{"compound": "GeO₂", "space_group": "Pnma, no. 62", "system": "(100) slab, 7.2 Å film", "method": "TASK", "ionization potential [eV]": 6.6}
{"compound": "CdS", "space_group": "P4₂/mnm, no. 136", "system": "(110) slab, 12.5 Å film", "method": "N12-SX", "ionization potential [eV]": 4.9, "observed": "CdS (phase not stated): ionisation energy = 6.7 eV (single crystal, (110) face, 1x1 surface)"}
{"compound": "K₂HgCl₄", "space_group": "C2/m, no. 12", "system": "(010) slab, 10.4 Å film", "method": "PBEsol", "ionization potential [eV]": 7.1}
{"compound": "ordered W₀.₈Mo₀.₂S₁.₂Te₀.₈", "space_group": "Cm, no. 8", "system": "two-dimensional structure, 2 layers", "method": "HSE06+D3(BJ)", "remark": "doubtful", "ionization potential [eV]": 4.6}
{"compound": "NaHF2", "space_group": "Pnnm", "system": "(001) surface, 5.2 Å film", "method": "LDA", "ionization potential [eV]": 7.9}
{"compound": "ordered Cd₀.₂₅Zn₀.₇₅S₀.₅Te₀.₅", "space_group": "P3m1, no. 156", "system": "(112̄0) slab, 4.1 Å film", "method": "PBEsol", "ionization potential [eV]": 5.7}
{"compound": "Cs₂PuO₂Cl₄", "space_group": "C2/m, no. 12", "system": "(001) slab, 5.9 Å film", "method": "PBEsol", "remark": "doubtful: the run may have ended in a false, metastable or unconverged electronic or spin state", "ionization potential [eV]": 5.5}
{"compound": "MgS₂", "space_group": "Pa3̄, no. 205", "system": "(001) slab, 6.1 Å film", "method": "LAK", "ionization potential [eV]": 6.0}
{"compound": "MgAgCl₃", "space_group": "R3̄, no. 148", "system": "(112̄0) slab, 13.0 Å film", "method": "r²SCAN+D4", "ionization potential [eV]": 7.2}
{"compound": "Pb2SeTe", "space_group": "Pmmn", "system": "(100) surface, 13.3 Å film", "method": "r2SCAN", "ionization potential [eV]": 4.8}
{"compound": "BiRhO3", "space_group": "Pnma", "system": "(001) surface, 8.0 Å film", "method": "HSE06", "ionization potential [eV]": 4.7}
{"compound": "Ba₂AuP", "system": "(110)-oriented slab, about 8 Å thick (on the ordered crystal's own axes), with Sb for the outermost P", "method": "TASK", "ionization potential [eV]": 2.7}
{"compound": "ordered Hf₀.₇₅Ti₀.₂₅S₂", "space_group": "R3̄m, no. 166", "system": "two-dimensional structure, 3 layers", "method": "LDA", "ionization potential [eV]": 6.4}
{"compound": "KHO", "space_group": "P2₁/c, no. 14", "system": "(010) slab, 9.8 Å film", "method": "PBEsol", "ionization potential [eV]": 4.0}
{"compound": "CaAuP", "space_group": "P63/mmc", "system": "(11-20) surface, 6.3 Å film", "method": "PBEsol", "ionization potential [eV]": 4.3}
{"compound": "In₂GaPSb₂", "space_group": "I4̄m2, no. 119", "system": "(100) slab, 10.9 Å film", "method": "mBEEF", "ionization potential [eV]": 4.9}